Computed values

amorphous In-Ga-Zn oxide (In:Ga:Zn = 2:1:1), Zn atom (neighbours O at 1.94, 1.94, 2.00 and 2.00 Å; nearest metal Ga at 3.02 Å), defect-free, quenched sample 1
functional: r²SCAN ΔSCF
remark: not checked against measurements; a learned potential made the glass
Zn 2p core-level shift (CLS) from the mean Zn binding energy in the pristine film: -0.49 eV

amorphous In-Ga-Zn-O (In:Ga:Zn = 2:1:2), Zn atom (with a share of the trapped electrons; neighbours O at 1.97, 2.02 and 2.19 Å; nearest metal Ga at 2.55 Å; 1.58 Å from the defect) at an O vacancy (charge 0; the missing O was bonded to 1 In, 1 Ga and 1 Zn; nearest metals Ga at 1.5 Å, Zn at 1.6 Å, In at 2.2 Å, Zn at 3.3 Å and Zn at 3.4 Å)
functional: LAK ΔSCF on r²SCAN geometries
remark: not checked against measurements; a learned potential made the glass
Zn 2p core-level shift (CLS) from the mean Zn binding energy in the pristine film: 0.24 eV

amorphous In-Zn oxide (In:Zn = 1:1), Zn atom (with a share of the trapped electrons; neighbours O at 1.82, 1.87 and 1.90 Å; nearest metal Zn at 2.89 Å; 3.33 Å from the defect) at an O vacancy (charge 0; the missing O was bonded to 3 In and 1 Zn; nearest metals Zn at 1.8 Å, In at 2.0 Å, In at 2.5 Å, In at 2.7 Å and Zn at 2.8 Å)
functional: HSE06 ΔSCF on r²SCAN geometries
remark: not checked against measurements; a learned potential made the glass
Zn 2p core-level shift (CLS) from the mean Zn binding energy in the pristine film: 0.32 eV

amorphous InGaZnO4 (cooled at 270 K/ps), Zn atom (with a share of the trapped electrons; neighbours O at 2.06, 2.10 and 2.24 Å; nearest metal Zn at 2.57 Å; 1.67 Å from the defect) at an O vacancy (charge 0; the missing O was bonded to 1 In and 2 Zn; nearest metals Zn at 1.7 Å, Zn at 1.7 Å, In at 2.5 Å, Ga at 3.6 Å and Zn at 3.6 Å)
functional: r²SCAN ΔSCF
remark: not checked against measurements; a learned potential made the glass
Zn 2p core-level shift (CLS) from the mean Zn binding energy in the pristine film: 0.00 eV

amorphous In-Ga-Zn-O (In:Ga:Zn = 5:1:3), Zn atom (neighbours O at 1.91, 1.98, 2.02 and 2.04 Å; nearest metal Zn at 2.99 Å; 3.75 Å from the defect) at interstitial H (charge +1; as a hydroxyl; nearest metals Zn at 2.4 Å, In at 2.5 Å, In at 2.8 Å, In at 3.0 Å and In at 3.1 Å)
functional: r²SCAN ΔSCF
remark: not checked against measurements; a learned potential made the glass; without the cell's charged background, about 0.2 eV higher per unit of positive charge
Zn 2p core-level shift (CLS) from the mean Zn binding energy in the pristine film: 0.18 eV

a-HfO2 on a-InGa3Zn2O8, Zn atom (bonded to 4 O at 1.93 to 2.21 Å; 0.9 Å into the amorphous HfO2 from the interface) in a stack
functional: r²SCAN ΔSCF on HSE06 geometries
remark: atoms' shifts narrowly missed their lab check; one small model of the interface; includes this model's interface dipole
Zn 2p core-level shift with respect to the mean binding energy in the a-InGa3Zn2O8 interior: -0.22 eV

amorphous In-Ga-Zn oxide (In:Ga:Zn = 2:1:3), Zn atom (neighbours O at 1.89, 1.90, 2.02 and 2.02 Å; nearest metal Ga at 2.88 Å; 2.48 Å from the defect) at interstitial H (charge +1; as a hydroxyl; nearest metals Zn at 2.5 Å, Zn at 2.5 Å, In at 2.7 Å, Zn at 2.7 Å and In at 3.0 Å)
functional: r²SCAN ΔSCF
remark: not checked against measurements; a learned potential made the glass; without the cell's charged background, about 0.2 eV higher per unit of positive charge
Zn 2p core-level shift (CLS) from the mean Zn binding energy in the pristine film: 0.31 eV

a-SiO2 on a-InGaZnO4, Zn atom (bonded to 4 O at 1.94 to 2.05 Å; 0.1 Å into the amorphous InGaZnO4 from the interface) in a stack
functional: PBEsol ΔSCF on HSE06 geometries
remark: atoms' shifts narrowly missed their lab check; one small model of the interface
Zn 2p core-level shift with respect to the mean binding energy in the a-InGaZnO4 interior: 0.30 eV
initial-state component of the zinc 2p chemical shift from the mean peak position inside the amorphous InGaZnO4: 0.08 eV
total minus initial-state Zn 2p core-level shift (both relative to the mean line inside the amorphous InGaZnO4): 0.22 eV

amorphous In-Ga-Zn-O (In:Ga:Zn = 3:1:2), Zn atom (neighbours O at 1.87, 1.92, 2.02 and 2.05 Å; nearest metal In at 2.92 Å), defect-free quenched configuration #6
functional: HSE06 ΔSCF on r²SCAN geometries
remark: not checked against measurements; a learned potential made the glass
Zn 2p core-level shift (CLS) from the mean Zn binding energy in the pristine film: 0.31 eV

gallium zinc oxide (amorphous, 1 Ga per 5 Zn), Zn atom (neighbours O at 1.94, 1.96 and 2.03 Å; H at 1.72 Å; nearest metal Zn at 2.67 Å; 1.72 Å from the defect) at an O vacancy holding one H (charge -1; as H on metal; the missing O was bonded to 4 Zn; nearest metals Zn at 1.4 Å, Zn at 1.6 Å, Zn at 1.8 Å, Zn at 2.2 Å and Zn at 3.6 Å)
functional: r²SCAN ΔSCF
remark: not checked against measurements; a learned potential made the glass; metals trap two of the electrons, and in HSE06 such forms are almost never as stable as charge +1; without the cell's charged background, about 0.2 eV higher per unit of positive charge
Zn 2p core-level shift (CLS) from the mean Zn binding energy in the pristine film: 0.46 eV

amorphous In-Ga-Zn-O (In:Ga:Zn = 1:3:2), Zn atom (neighbours O at 2.02, 2.07, 2.08, 2.13, 2.19 and 2.33 Å; nearest metal Ga at 2.87 Å), defect-free quenched configuration #2
functional: r²SCAN ΔSCF
remark: not checked against measurements; a learned potential made the glass
Zn 2p core-level shift (CLS) from the mean Zn binding energy in the pristine film: -0.44 eV

indium zinc oxide (amorphous, 1 In per 2 Zn), Zn atom (neighbours O at 1.92, 1.97 and 2.00 Å; H at 1.75 Å; nearest metal In at 2.78 Å; 1.75 Å from the defect) at an O vacancy holding one H (charge +1; as H on metal; the missing O was bonded to 2 In and 2 Zn; nearest metals Zn at 2.0 Å, Zn at 2.1 Å, In at 2.1 Å, In at 2.4 Å and Zn at 3.4 Å)
functional: LAK ΔSCF on r²SCAN geometries
remark: not checked against measurements; a learned potential made the glass; without the cell's charged background, about 0.2 eV higher per unit of positive charge
Zn 2p core-level shift (CLS) from the mean Zn binding energy in the pristine film: 0.49 eV

indium zinc oxide (amorphous, 1 In per 3 Zn), Zn atom (with a share of the trapped electrons; neighbours O at 1.94, 2.06 and 2.33 Å; nearest metal Zn at 2.44 Å; 2.71 Å from the defect) at interstitial H (charge -1; as a hydroxyl; nearest metals Zn at 2.2 Å, Zn at 2.4 Å, Zn at 2.4 Å, In at 2.6 Å and Zn at 2.7 Å)
functional: HSE06 ΔSCF on r²SCAN geometries
remark: not checked against measurements; a learned potential made the glass; it may ionize in a larger cell; metals trap two of the electrons, and in HSE06 such forms are almost never as stable as charge +1; includes a lasting rearrangement of the glass; without the cell's charged background, about 0.2 eV higher per unit of positive charge
Zn 2p core-level shift (CLS) from the mean Zn binding energy in the pristine film: 0.07 eV

amorphous In-Ga-Zn oxide (In:Ga:Zn = 1:1:4), Zn atom (neighbours O at 1.91, 1.93, 2.06, 2.24 and 2.25 Å; nearest metal Ga at 2.87 Å; 2.76 Å from the defect) at interstitial H (charge +1; as a hydroxyl; nearest metals Zn at 2.3 Å, Ga at 2.4 Å, Ga at 2.7 Å, Zn at 2.8 Å and Zn at 3.2 Å)
functional: HSE06 ΔSCF on r²SCAN geometries
remark: not checked against measurements; a learned potential made the glass; includes a lasting rearrangement of the glass; without the cell's charged background, about 0.2 eV higher per unit of positive charge
Zn 2p core-level shift (CLS) from the mean Zn binding energy in the pristine film: 0.06 eV

amorphous In-Ga-Zn-O (In:Ga:Zn = 4:2:3), Zn atom (with a share of the trapped electrons; neighbours O at 1.93, 2.00 and 2.08 Å; nearest metal In at 2.52 Å; 1.8 Å from the defect) at an O vacancy holding one H (charge -1; as H on metal; the missing O was bonded to 1 In, 1 Ga and 1 Zn; nearest metals Zn at 1.8 Å, In at 1.8 Å, In at 2.8 Å, In at 2.9 Å and Ga at 3.1 Å)
functional: r²SCAN ΔSCF
remark: not checked against measurements; a learned potential made the glass; metals trap two of the electrons, and in HSE06 such forms are almost never as stable as charge +1; without the cell's charged background, about 0.2 eV higher per unit of positive charge
Zn 2p core-level shift (CLS) from the mean Zn binding energy in the pristine film: -0.13 eV

amorphous In-Ga-Zn oxide (In:Ga:Zn = 1:1:2), Zn atom (neighbours O at 1.90, 1.96 and 2.00 Å; H at 1.64 Å; nearest metal Zn at 2.70 Å; 1.64 Å from the defect) at an O vacancy holding one H (charge -1; as H on metal; the missing O was bonded to 1 In, 1 Ga and 2 Zn; nearest metals In at 1.7 Å, In at 2.1 Å, Zn at 2.2 Å, Ga at 2.7 Å and Zn at 3.2 Å)
functional: r²SCAN ΔSCF
remark: not checked against measurements; a learned potential made the glass; metals trap two of the electrons, and in HSE06 such forms are almost never as stable as charge +1; includes a lasting rearrangement of the glass; without the cell's charged background, about 0.2 eV higher per unit of positive charge
Zn 2p core-level shift (CLS) from the mean Zn binding energy in the pristine film: -0.21 eV

gallium zinc oxide (amorphous, 1 Ga per 2 Zn), Zn atom (with a share of the trapped electrons; neighbours O at 1.95, 1.99 and 2.17 Å; nearest metal Zn at 2.49 Å; 1.84 Å from the defect) at an O vacancy (charge 0; the missing O was bonded to 4 Zn; nearest metals Zn at 1.5 Å, Zn at 1.5 Å, Zn at 1.8 Å, Ga at 2.9 Å and Zn at 3.0 Å)
functional: LAK ΔSCF on r²SCAN geometries
remark: not checked against measurements; a learned potential made the glass
Zn 2p core-level shift (CLS) from the mean Zn binding energy in the pristine film: -0.39 eV

a-Al2O3 on a-InGa3Zn2O8, Zn atom (bonded to 3 O at 1.92 to 2.12 Å and 1 Cl at 2.36 Å; bonded to the added Cl; 0.2 Å into the amorphous InGa3Zn2O8 from the interface) at an O vacancy with added Cl (charge +1; 0.8 Å into the amorphous InGa3Zn2O8 from the interface) in a stack
functional: HSE06 ΔSCF
remark: atoms' shifts narrowly missed their lab check; one small model of the interface
Zn 2p chemical shift from the average binding energy in the bulk-like region of the amorphous InGa3Zn2O8 in the absence of the defect: 1.30 eV

gallium zinc oxide (amorphous, 5 Ga per 1 Zn), Zn atom (neighbours O at 1.91, 1.94, 1.98 and 2.04 Å; nearest metal Ga at 3.11 Å), defect-free quenched configuration #1
functional: LAK ΔSCF on r²SCAN geometries
remark: not checked against measurements; a learned potential made the glass
Zn 2p core-level shift (CLS) from the mean Zn binding energy in the pristine film: -0.23 eV

amorphous In-Ga-Zn-O (In:Ga:Zn = 2:2:1), Zn atom (neighbours O at 1.95, 1.97, 1.97 and 2.02 Å; nearest metal Ga at 2.94 Å), defect-free quenched configuration #7
functional: r²SCAN ΔSCF
remark: not checked against measurements; a learned potential made the glass
Zn 2p core-level shift (CLS) from the mean Zn binding energy in the pristine film: -0.06 eV

a-HfO2 on a-InGaZnO4, Zn atom (bonded to 4 O at 1.93 to 2.16 Å; 2.2 Å from the defect's centre; 6.8 Å into the amorphous InGaZnO4 from the interface) at an O vacancy (charge 0; 6.5 Å into the amorphous InGaZnO4 from the interface) in a stack
functional: PBEsol ΔSCF on HSE06 geometries
remark: atoms' shifts narrowly missed their lab check; one small model of the interface
Zn 2p chemical shift from the average binding energy in the bulk-like region of the amorphous InGaZnO4 in the absence of the defect: 0.38 eV
ΔE_init(Zn 2p) relative to the mean binding energy inside defect-free a-InGaZnO4: 0.68 eV
core-hole relaxation contribution to the Zn 2p chemical shift vs. the defect-free a-InGaZnO4 interior average: -0.30 eV

amorphous Ga-Zn oxide (Ga:Zn = 2:1), metal atom (of those within 4 Å) whose 1s level changes most at an O vacancy (charge +2)
functional: LAK ΔSCF on r²SCAN geometries
remark: not checked against measurements; a learned potential made the glass; without the cell's charged background, about 0.2 eV higher per unit of positive charge; some sites include a lasting rearrangement of the glass
Zn 2p ⟨ΔEb⟩ over 4 Zn sites (zero at the mean Zn binding energy of the film without defects): 0.20 eV
lowest shift in Zn 2p core-electron binding energy (ΔCEBE) among 4 zinc sites, measured from the zinc mean in the defect-free film: -0.42 eV
Zn 2p core-level binding energy shift relative to the Zn average in the defect-free film (maximum over 4 sites where the atom is Zn): 0.55 eV